| Formula | Symmetry | Theory | Remark | Energy relative to the P321 phase [meV per atom] |
|---|---|---|---|---|
| MoAl$_{5}$ | P6$_{3}$22 | r2SCAN-L | doubtful: it includes the strain energy of another functional's geometry | -5.79 |